Simulation summary

compound, symmetry, expt., method, remark, enthalpy of formation [eV atom⁻¹]
CoRh, Pnma, -, MACE-MPA-0 (machine-learned potential), -, 0.05
Ta2W3C2N3, "P3m1, trigonal", -, DFT-PBEsol, -, -0.64
Al6Pb5, "R-3c, rhombohedral", -, r2SCAN+D3(BJ), doubtful: it includes the strain energy of another functional's geometry, 0.33
TaNbO, P4mm, -, DFT (LDA), doubtful: it includes the strain energy of another functional's geometry, -1.33
Hf2Fe2Ir4CoNi3Ga4, "Fmm2, orthorhombic", -, DFT-r2SCAN, doubtful: it includes the strain energy of another functional's geometry, -0.49
TiSiC2, "R3m, rhombohedral", -, OFR2, doubtful: it includes the strain energy of another functional's geometry, 0.35
Rb2CaMgSb2, "Ima2, orthorhombic", -, DFT-HSE06, -, -0.78
Ni2AuCuIn8, "P422, tetragonal", -, r2SCAN+rVV10, -, -0.14
AlTaNi2, "P4/mmm, tetragonal", -, PET-OMat-S (machine-learned potential), -, -0.43
Fe4AuGeC2, P-6m2, -, rMS-RPBEl, -, 0.12
Na2Li2MoO4, "C2/m, monoclinic", -, optB88-vdW, doubtful: it includes the strain energy of another functional's geometry, -2.09
KCNS, Pbcm, "formation enthalpy -48.62 kcal/mol, or -0.5271 eV/atom (298 K, thiocyanate)", r2SCAN+rVV10, doubtful: it includes the strain energy of another functional's geometry, -0.60
Sr2Cd3GaSn4, "P-4m2, tetragonal", -, PET-MAD-S 1.6 (machine-learned potential), -, -0.35
ZrMn2P2, I4/mmm, -, DFT-r2SCAN, -, -0.74
HfMnRhCo, "F-43m, cubic", -, WC, -, -0.41
TlLiHgTe2, "I-4m2, tetragonal", -, AM05, -, -0.47
SnV2S5Te, "P3m1, trigonal", -, rMS-RPBEl, doubtful: it includes the strain energy of another functional's geometry, -0.39
In3AlSb4, "P4/mmm, tetragonal", -, DFT-PBEsol, -, 0.02
Nb4GaC2As, "P-6m2, hexagonal", -, PET-OMAD-S (machine-learned potential), -, -0.66
Hf2TaSe4Te2, "C2/m, monoclinic", -, rev-vdW-DF2, -, -0.95
LiCu2TaSeS3, "Imm2, orthorhombic", -, TM, doubtful: it includes the strain energy of another functional's geometry, -0.73
chalcopyrite CdGeAs2, -, formation enthalpy -64.8 kJ/mol, WC, doubtful: it includes the strain energy of another functional's geometry, -0.05
Hf6CuAuAl4, "I4/mmm, tetragonal", -, DFT-r2SCAN, -, -0.36
MgCu5S3Te3, "P3m1, trigonal", -, DFT-PBEsol, -, -0.19